Computed values

Crystal; Symmetry; Case; Method; Remark; Result
non-crystalline In-Ga oxide of metal composition In:Ga = 1:5; -; "Ga atom (bonded to 4 O; 3.33 Å from the defect) at an O vacancy holding two H (charge 0; as two H on metals; the missing O was bonded to 3 Ga; nearest metals Ga at 2.0 Å, Ga at 2.1 Å, Ga at 2.5 Å, Ga at 3.4 Å and In at 3.5 Å)"; r2SCAN meta-GGA; "such values missed their lab check; a learned potential made the glass"; "gallium-71 quadrupolar coupling C_Q 15.0 MHz; electric field gradient asymmetry parameter 0.76"
non-crystalline In-Ga oxide of metal composition In:Ga = 1:2; -; "O atom (bonded to 2 In and 1 Ga; 3.77 Å from the defect) at interstitial H (charge +1; as a hydroxyl; nearest metals Ga at 2.4 Å, Ga at 2.5 Å, In at 2.5 Å, Ga at 2.6 Å and In at 2.8 Å)"; r2SCAN meta-GGA; "not checked against measurements; a learned potential made the glass; without the cell's charged background, about 0.2 eV higher per unit of positive charge; with the core hole its sign may differ"; "initial-state ΔBE(O 1s) vs. the O mean in the defect-free film -0.18 eV; initial-state O 1s core-level binding energy shift relative to the same atom in the defect-free structure 0.10 eV"
bare rutile GeO2(110); -; ordered monolayer of the amine C4H11N (R-NH2 → RNH2*, R = butyl); rev-vdW-DF2; "not checked against measurements; sensitive to the slab's thickness; a small difference, which magnifies errors"; ΔE per added molecule (2.80 → 3.74 molecules/nm², ΔE < 0 favorable) -0.9 eV
the reaction CH3CH(CH3)OH* → CH3C(CH3)OH* + H* on Mo(110) precovered with 2.3 (Cp) per nm²; -; 1.75 nm² cell; r²SCAN+rVV10//rev-vdW-DF2; the same calculation in rev-vdW-DF2 missed its lab check on clean surfaces' barriers; E_a from the adsorbed reactant 1.02 eV
4H-SiC; -; defect pair of vanadium incorporated on the silicon sublattice and beryllium incorporated on the silicon sublattice, 4H polytype, charge -2, spin 1/2, on the hexagonal site of Si and the quasi-cubic site of Si, about Cs symmetry, nucleus: Si with 4 C at 1.85 to 1.89 Å, 2.96 Å from the atom with the most spin, mean of 2 alike; r²SCAN on HSE06 geometries; the isotropic part lacks core polarization; "²⁹Si isotropic hyperfine coupling constant -31.1 MHz; anisotropic ²⁹Si hyperfine constant b (A∥ = a + 2b) -1.49 MHz"
Ni₂Si; Pnma; unsupported (010) film with a thickness of 0.92 nm, made, 5 atomic layers thick, [001] transport direction, T = 300 K; r2SCAN meta-GGA; not checked against measurements; "ballistic conductance per unit width at E − E_F = -0.2 eV 4.75 G₀/nm; ballistic conductance per unit width at E − E_F = -0.1 eV 4.94 G₀/nm; ballistic conductance per unit width at E − E_F = +0.1 eV 9.31 G₀/nm; ballistic conductance per unit width at E − E_F = +0.2 eV 9.46 G₀/nm"
zinc-blende ZnS; -; Wᵢ defect; DD-RSH-CAM; -; "nearest-neighbour distance d_NN of W (neighbour: S), charge +3 2.57 Å; nearest-neighbour distance d_NN of W (neighbour: Zn), charge +2 2.56 Å; nearest-neighbour distance d_NN of W (neighbour: Zn), charge +1 2.54 Å; nearest-neighbour distance d_NN of W (neighbour: Zn), charge 0 2.53 Å; nearest-neighbour distance d_NN of W (neighbour: S), charge -1 2.39 Å"
pristine InAs (110) facet; -; adsorbed product of the step WF6 → WF5* + F*, θ = 0.64 nm⁻²; r²SCAN on r²SCAN+rVV10 geometries; the product may have lower forms; change in vacuum level on adsorption (after minus before) 0.70 eV
added Ru atom in a-La₂Hf₂O₇; -; charge +2 e, most stable site in each amorphous cell, cell-averaged; r2SCAN meta-GGA; "this method missed its lab check; a learned potential made the glass"; NN distance around Ru 1.96 Å
AlN; -; V_Al-Zr_Al pair, charge 0, spin 1, about Cs symmetry, nucleus: Al with 4 N at 1.87 to 1.89 Å, 1.87 Å from the atom with the most spin, mean of 2 alike, the higher in isotropic coupling's size of 2 such; PBEsol on HSE06 geometries; the isotropic part lacks core polarization; "isotropic ²⁷Al HFCC -12.6 MHz; ²⁷Al anisotropic hyperfine constant b (A∥ = a + 2b) 0.48 MHz"
single S adatom on the Ir(100) surface; -; -; DFT (PBEsol); the same calculation in r2SCAN+rVV10 missed its lab check on barriers; E_d (hopping, easiest direction) 1.010 eV
polar orthorhombic HfO₂; Pca2₁; V_O-Sc_Hf pair, charge +2, spin 1/2, on the O site with 3 Hf at a mean 2.10 Å, about C1 symmetry, nucleus: O with 2 Hf at 2.15 to 2.24 Å and 1 Sc at 2.26 Å, with the most spin; r²SCAN on HSE06 geometries; the electron may be partly the host's own; "C_Q(¹⁷O) -11.5 MHz; net unpaired spin inside the atomic Voronoi polyhedron 0.705 electrons"
Si2N2O; Cmc21; Sc on Si's site, charge 0, spin 1/2, about C1 symmetry, nucleus: Si with 1 O at 1.62 Å and 3 N at 1.71 to 1.75 Å, 1.75 Å from the atom with the most spin; HSE06 hybrid DFT; -; "net unpaired spin inside the atomic Voronoi polyhedron 0.001 electrons; N_s↑ − N_s↓ in the atom's PAW sphere -0.003 electrons; PAW-sphere p spin population of the atom -0.008 electrons; N_d↑ − N_d↓ in the atom's PAW sphere 0.005 electrons"
loss of one H atom from adsorbed CH₃CHCH₂ to the surface, forming CH₃CHCH* and H*, on Al-terminated Ni₂Al₃(10-11); -; -; r²SCAN+rVV10//rev-vdW-DF2; the same calculation in rev-vdW-DF2 missed its lab check; "E_a from the adsorbed reactant 1.33 eV; E_a,app (from the gas-phase reactant) -0.33 eV"
sapphire (Al₂O₃); -; C_O-C_O pair, charge -1, spin 1/2, about C1 symmetry, nucleus: Al with 5 O at 1.87 to 2.05 Å and 1 C at 1.92 Å, 2.76 Å from the atom with the most spin; PBEsol on HSE06 geometries; the isotropic part lacks core polarization; "isotropic ²⁷Al HFCC 183 MHz; ²⁷Al anisotropic hyperfine constant b (A∥ = a + 2b) 9.02 MHz"
RhAl; Pm-3m; titanium diffusion by exchange with a vacancy, substitutional on the Al site, paired with V_Al; optB86b-vdW on r²SCAN geometries; the same calculation in r2SCAN missed its lab check; E_a for diffusion at constant c_v 2.61 eV